{"formula": "the gas-phase reaction CH3CH2OH + SiCl(OSiH3)3 → HCl + Si(OSiH3)3(OCH2CH3)", "case": "second reactant: a molecular model of a chloride; surface modeled: silica", "xc": "ωB97M-V//ωB97X-D3(BJ)", "remark": "not checked against measurements", "Gibbs free energy change for the reaction at 100 °C and 1 bar [kJ mol⁻¹]": -8.3, "Gibbs free energy change for the reaction at 200 °C and 1 bar [kJ mol⁻¹]": -4.6, "Gibbs free energy change for the reaction at 300 °C and 1 bar [kJ mol⁻¹]": -0.9, "Gibbs free energy change for the reaction at 400 °C and 1 bar [kJ mol⁻¹]": 2.7}
{"formula": "the gas-phase reaction Hf(CH3O)3Cp + C6H5OH → Hf(OC6H5)(CH3O)2Cp + CH3OH", "case": "second reactant: a molecular model of a phenolic hydroxyl; surface modeled: an oxidised carbon mask, or a resist", "xc": "ωB97M-V//ωB97X-D3(BJ)", "remark": "not checked against measurements", "Gibbs free energy change for the reaction at 100 °C and 1 bar [kJ mol⁻¹]": -5.1, "Gibbs free energy change for the reaction at 200 °C and 1 bar [kJ mol⁻¹]": -2.8, "Gibbs free energy change for the reaction at 300 °C and 1 bar [kJ mol⁻¹]": -0.4, "Gibbs free energy change for the reaction at 400 °C and 1 bar [kJ mol⁻¹]": 2.0}